Calculated properties

[r2SCAN+rVV10 shifted to the HSE06 gap] GdHBr2 [P63/mmc, No. 194]: refractive index at 589 nm (across c) = 2.11, refractive index at 589 nm (along c) = 2.04
[r2SCAN+U+rVV10] NiTeF2 [R-3m, No. 166]: log moment slope with log volume = 0.00, hydrostatic bulk modulus = 20.9 GPa